Computed values

Formula, Symmetry, Method, Remark, Result
Nb2Ru5SnB2, "P4/mbm, no. 127", DFT-PBE, -, magnetic moment per atom 0.00 μB/atom
KTi4O8, "I4/m, no. 87", DFT-PBE, -, average volume per atom 12.0 Å^3/atom
Y2AlGe2, P4/mbm, the RPA on formation and cohesion (on PBEsol's orbitals), -, formation energy in the random phase approximation -0.81 eV per atom; RPA cohesive energy 4.53 eV per atom
Cs2Mn7Sb4Te2, "Cmm2, no. 35", r2SCAN+rVV10, the magnetic order is undecided, largest local moment 4.27 μB; μ_0M_s 0.13 T; E(lowest non-FM order) − E(FM) -289.1 meV per magnetic atom
GeCH6, "Cmc21, no. 36", r2SCAN+D4, -, calculated density 1.62 g/cc; signed distance to the hull of all other phases (positive above) 121 meV atom⁻¹
T′-praseodymium cuprate, -, DFT-HSE06, 4f levels left out, calculated minimum vertical gap between the valence and conduction bands 2.67 eV
Cs2Pd, "P63/mmc, no. 194", r2SCAN+rVV10, -, E_form 0.05 eV per atom
Y4As2Te3, "R-3m, no. 166", r2SCAN+rVV10, -, E_form -1.64 eV per atom